{"formula": "La2ZnMnO6", "sg": "C2/m", "xc": "r2SCAN+U", "electrons per atom (filled shells, La 5d)": 1.1, "band centre from the valence band top (filled shells, La 5d) [eV]": -2.68, "electrons per atom (filled shells, La 4f)": 0.2, "band centre from the valence band top (filled shells, La 4f) [eV]": -1.78, "electrons per atom (filled shells, Zn 3d)": 9.9, "band centre from the valence band top (filled shells, Zn 3d) [eV]": -4.49}
{"formula": "Na2CeSbTe4", "sg": "P2/m", "xc": "HSE06", "theoretical band gap [eV]": 1.36}
{"formula": "orthorhombic Rh1 Si1 Zr1", "sg": "No. 62", "xc": "r²SCAN", "remark": "metallic, and in good metals electrons carry most of the heat", "electronic thermal conductivity by Wiedemann Franz at 300 K [W/(m K)]": 9.9, "bulk over shear modulus": 1.86, "longitudinal sound speed [km/s]": 6.54, "transverse sound speed [km/s]": 3.66, "mean sound speed [km/s]": 4.08, "Debye temperature [K]": 482, "minimum lattice thermal conductivity [W/(m K)]": 1.2}
{"formula": "monoclinic Ge4 Ni5 Sr2", "sg": "No. 12", "xc": "r²SCAN", "states at the Fermi level per eV per atom of its element (Sr 4d)": 0.32, "states at the Fermi level per eV per atom of its element (Ni 3d)": 0.57, "states at the Fermi level per eV per atom of its element (Ge 4s)": 0.037, "states at the Fermi level per eV per atom of its element (Ge 4p)": 0.38}